Q: What does DFT (r2SCAN) give for orthorhombic Co3Pd2Ga8 in Cmmm?
A: The Vzz(Pd) is -2.83 ×10²¹ V/m², the (Vxx − Vyy)/Vzz at the Pd site is 0.09, the Pd NQCC (absolute value) is 45.1 MHz and the highest zero-field quadrupole resonance frequency of the Pd nuclei is 13.5 MHz.

Task: estimate the DFT (r2SCAN) result for tetragonal Nb2PdPt9 in P4/mmm.
Answer: Vzz(Nb) -0.40 ×10²¹ V/m², (Vxx − Vyy)/Vzz at the Nb site 0.00, Nb NQCC (absolute value) 3.08 MHz, highest zero-field quadrupole resonance frequency of the Nb nuclei 0.513 MHz, Vzz(Pd) -2.12 ×10²¹ V/m² and (Vxx − Vyy)/Vzz at the Pd site 0.00

Q: What does DFT (r2SCAN) give for RaCeO3 in Imma?
A: The Vzz(Ra) is -10.3 ×10²¹ V/m², the (Vxx − Vyy)/Vzz at the Ra site is 0.66, the Vzz(Ce) is -2.72 ×10²¹ V/m² and the (Vxx − Vyy)/Vzz at the Ce site is 0.84.

Task: estimate the DFT (r2SCAN) result for orthorhombic Ta5Mn in Cmmm.
Answer: Vzz(Mn) 2.33 ×10²¹ V/m², (Vxx − Vyy)/Vzz at the Mn site 0.18, Mn NQCC (absolute value) 18.6 MHz and highest zero-field quadrupole resonance frequency of the Mn nuclei 5.54 MHz